DFT results

According to DFT (r2SCAN), CdIn2GeN4 in I-42m has an electronic permittivity by r2SCAN of 7.73.